First-principles data

HSE06 predicts that MgHg2Se3 [Imm2] (temperature: 300) has a lattice thermal conductivity along c at 300 K by the Boltzmann equation in HSE06 of 1.29 W/(m K).
HSE06 predicts that AgCuHgSiS4 [Pc] (temperature: 300) has a lattice thermal conductivity along c at 300 K by the Boltzmann equation in HSE06 of 0.90 W/(m K).
HSE06 predicts that Cu2ZnSiTe4 [I-4] (temperature: 300) has a lattice thermal conductivity along c at 300 K by the Boltzmann equation in HSE06 of 6.33 W/(m K).
HSE06 predicts that chalcopyrite CuGaSe2 [I-42d] (temperature: 300) has a lattice thermal conductivity along c at 300 K by the Boltzmann equation in HSE06 of 7.80 W/(m K).
HSE06 predicts that rhombohedral praseodymium aluminate (temperature: 300) has a lattice thermal conductivity along c at 300 K by the Boltzmann equation in HSE06 of 9.93 W/(m K).
HSE06 gives Al2Sn4O11 [P-1] (temperature: 300) a lattice thermal conductivity along c at 300 K by the Boltzmann equation in HSE06 of 12.61 W/(m K).
HSE06 predicts that LuTiTaO6 [P21/c] (temperature: 300) has a lattice thermal conductivity along c at 300 K by the Boltzmann equation in HSE06 of 2.38 W/(m K).
HSE06 predicts that ordered Mg0.25Cd0.25Zn0.5O [I-42m] (temperature: 300) has a lattice thermal conductivity along c at 300 K by the Boltzmann equation in HSE06 of 14.90 W/(m K).